| Compound | Space group | Case | Functional | Remark | Result |
|---|---|---|---|---|---|
| TaWAs2 (tantalum tungsten arsenide) | No. 44 | - | MACE-MPA-0 (machine-learned potential) | - | VRH shear modulus G 113.1 GPa; aggregate Young's modulus Y (VRH) 287.4 GPa; Poisson's ratio (Voigt–Reuss–Hill average) 0.271; polycrystalline longitudinal sound velocity 5.280 km/s; polycrystalline shear wave velocity 2.961 km/s; Debye temperature derived from elastic moduli 384.9 K |
| Mg-Pd-Al compound Mg2PdAl | No. 123 | - | SevenNet-0 (machine-learned potential) | - | VRH shear modulus G 30.94 GPa; aggregate Young's modulus Y (VRH) 83.43 GPa; elastic tensor component C11 117.9 GPa; elastic tensor component C12 76.43 GPa; elastic tensor component C13 79.78 GPa; elastic tensor component C33 117.8 GPa |
| C24H15F6O8BiS8 | No. 2 | - | SevenNet-l3i5+D3(BJ) (machine-learned potential) | - | VRH shear modulus G 4.25 GPa; aggregate Young's modulus Y (VRH) 11.53 GPa; Poisson's ratio (Voigt–Reuss–Hill average) 0.357 |
| Zn3Hg3SSe5 | No. 156 | - | PET-MAD-S 1.6 (machine-learned potential) | - | VRH shear modulus G 19.49 GPa; aggregate Young's modulus Y (VRH) 52.15 GPa; elastic tensor component C11 76.64 GPa; elastic tensor component C12 40.49 GPa; elastic tensor component C13 36.41 GPa; elastic tensor component C33 106.5 GPa |
| La2TaPt4Si3 (lanthanum tantalum platinum silicide) | No. 115 | - | PET-OMat-S (machine-learned potential) | - | VRH shear modulus G 44.96 GPa; aggregate Young's modulus Y (VRH) 122.0 GPa; elastic tensor component C11 206.5 GPa; elastic tensor component C12 83.82 GPa; elastic tensor component C13 126.3 GPa; elastic tensor component C33 190.6 GPa |
| BaAg2TlSe4 (barium silver thallium selenide) | No. 121 | - | PET-OMAD-S (machine-learned potential) | - | VRH shear modulus G 16.49 GPa; aggregate Young's modulus Y (VRH) 44.02 GPa; elastic tensor component C11 91.14 GPa; elastic tensor component C12 58.31 GPa; elastic tensor component C13 26.82 GPa; elastic tensor component C33 42.77 GPa |
| Ag-Sn compound Ag4Sn | No. 12 | - | PET-MAD-S 1.6 (machine-learned potential) | doubtful | VRH shear modulus G 15.35 GPa; aggregate Young's modulus Y (VRH) 43.14 GPa; Poisson's ratio (Voigt–Reuss–Hill average) 0.406; polycrystalline longitudinal sound velocity 3.143 km/s; polycrystalline shear wave velocity 1.253 km/s; Debye temperature derived from elastic moduli 159.2 K |
| ZnCrO2 (zinc chromium oxide) | No. 65 | - | PET-OMat-S (machine-learned potential) | doubtful: it relaxed to a cell whose proportions differ from the given one's by over 8% | VRH shear modulus G 57.30 GPa; aggregate Young's modulus Y (VRH) 148.6 GPa; highest Γ-point phonon frequency of the simulation cell 515.3 cm-1; Poisson's ratio (Voigt–Reuss–Hill average) 0.296; polycrystalline longitudinal sound velocity 5.936 km/s; polycrystalline shear wave velocity 3.193 km/s |
| Mo2ZnN (molybdenum zinc nitride) | No. 194 | - | PET-OMat-S (machine-learned potential) | - | VRH shear modulus G 71.04 GPa; aggregate Young's modulus Y (VRH) 190.7 GPa; elastic tensor component C11 282.9 GPa; elastic tensor component C12 190.3 GPa; elastic tensor component C13 139.1 GPa; elastic tensor component C33 307.2 GPa |
| Ca2CdO3 (calcium cadmium oxide) | No. 71 | - | MACE-MPA-0 (machine-learned potential) | - | VRH shear modulus G 59.70 GPa; aggregate Young's modulus Y (VRH) 150.7 GPa; Poisson's ratio (Voigt–Reuss–Hill average) 0.262; polycrystalline longitudinal sound velocity 6.215 km/s; polycrystalline shear wave velocity 3.528 km/s; Debye temperature derived from elastic moduli 485.9 K |
| CsYO2 (cesium yttrium oxide) | No. 194 | at 10 gigapascals | DFT (PBEsol) | - | VRH shear modulus G 57.71 GPa; aggregate Young's modulus Y (VRH) 151.2 GPa; elastic tensor component C11 243.9 GPa; elastic tensor component C12 94.60 GPa; elastic tensor component C13 76.75 GPa |
| Nb-Ru compound Nb2Ru5 | No. 166 | - | PET-OMAD-S (machine-learned potential) | - | VRH shear modulus G 72.77 GPa; aggregate Young's modulus Y (VRH) 199.7 GPa; elastic tensor component C11 416.2 GPa; elastic tensor component C12 201.2 GPa; elastic tensor component C13 156.5 GPa; elastic tensor component C33 476.4 GPa |
| Hf-Ir-Sn compound HfIr6Sn | No. 123 | - | PET-OMat-S (machine-learned potential) | - | VRH shear modulus G 131.9 GPa; aggregate Young's modulus Y (VRH) 335.9 GPa; elastic tensor component C11 375.4 GPa; elastic tensor component C12 188.4 GPa; elastic tensor component C13 182.8 GPa; elastic tensor component C33 361.9 GPa |
| RbZn2Cl5 (rubidium zinc chloride) | No. 5 | - | DFT (PBEsol) | - | VRH shear modulus G 4.32 GPa; aggregate Young's modulus Y (VRH) 11.08 GPa; Poisson's ratio (Voigt–Reuss–Hill average) 0.282; polycrystalline longitudinal sound velocity 2.192 km/s; polycrystalline shear wave velocity 1.208 km/s |
| RuPd2Si4 | R-3m | - | MACE-MPA-0 (machine-learned potential) | - | VRH shear modulus G 21.27 GPa; aggregate Young's modulus Y (VRH) 60.90 GPa; elastic tensor component C11 146.8 GPa; elastic tensor component C12 144.4 GPa; elastic tensor component C13 126.5 GPa; elastic tensor component C33 283.7 GPa |
| Co-Ni-Ti compound CoNi5Ti | No. 107 | - | PET-OMat-S (machine-learned potential) | - | VRH shear modulus G 73.71 GPa; aggregate Young's modulus Y (VRH) 194.9 GPa; elastic tensor component C11 274.0 GPa; elastic tensor component C12 109.3 GPa; elastic tensor component C13 157.4 GPa; elastic tensor component C33 249.2 GPa |
| Cu-Fe-Co compound Cu3Fe2Co | No. 6 | - | PET-OMat-S (machine-learned potential) | - | VRH shear modulus G 45.49 GPa; aggregate Young's modulus Y (VRH) 123.8 GPa; Poisson's ratio (Voigt–Reuss–Hill average) 0.361; polycrystalline longitudinal sound velocity 4.931 km/s; polycrystalline shear wave velocity 2.301 km/s; Debye temperature derived from elastic moduli 340.4 K |
| Ag3SnF7 (silver tin fluoride) | No. 160 | - | PET-MAD-S 1.6 (machine-learned potential) | - | VRH shear modulus G 15.54 GPa; aggregate Young's modulus Y (VRH) 42.79 GPa; elastic tensor component C11 78.01 GPa; elastic tensor component C12 42.44 GPa; elastic tensor component C13 48.50 GPa; elastic tensor component C33 91.13 GPa |
| C8H6O2 | No. 14 | - | r2SCAN+D3(BJ) | doubtful: the cell may not be fully relaxed | VRH shear modulus G 5.00 GPa; aggregate Young's modulus Y (VRH) 12.61 GPa |
| ZrSO | Pnma | - | PET-MAD-S 1.6+D3(BJ) (machine-learned potential) | - | VRH shear modulus G 52.01 GPa; aggregate Young's modulus Y (VRH) 134.4 GPa; Poisson's ratio (Voigt–Reuss–Hill average) 0.292 |
| Sn3Ge5Pb6 | Cm | - | PET-MAD-S 1.6 (machine-learned potential) | - | VRH shear modulus G 18.55 GPa; aggregate Young's modulus Y (VRH) 48.72 GPa; Poisson's ratio (Voigt–Reuss–Hill average) 0.313; polycrystalline longitudinal sound velocity 3.124 km/s; polycrystalline shear wave velocity 1.629 km/s; Debye temperature derived from elastic moduli 168.7 K |
| BiBaPO6 | No. 149 | - | SevenNet-0 (machine-learned potential) | - | VRH shear modulus G 31.83 GPa; aggregate Young's modulus Y (VRH) 85.00 GPa; elastic tensor component C11 166.1 GPa; elastic tensor component C12 95.57 GPa; elastic tensor component C13 49.50 GPa; elastic tensor component C33 99.54 GPa |
| H3Se2 | No. 1 | - | PET-OMAD-S+D3(BJ) (machine-learned potential) | - | VRH shear modulus G 7.91 GPa; aggregate Young's modulus Y (VRH) 19.74 GPa; Poisson's ratio (Voigt–Reuss–Hill average) 0.248 |
| HfTa3C4 (hafnium tantalum carbide) | No. 12 | - | MACE-MPA-0 (machine-learned potential) | - | VRH shear modulus G 227.8 GPa; aggregate Young's modulus Y (VRH) 563.8 GPa; Poisson's ratio (Voigt–Reuss–Hill average) 0.237; polycrystalline longitudinal sound velocity 6.882 km/s; polycrystalline shear wave velocity 4.039 km/s; Debye temperature derived from elastic moduli 591.7 K |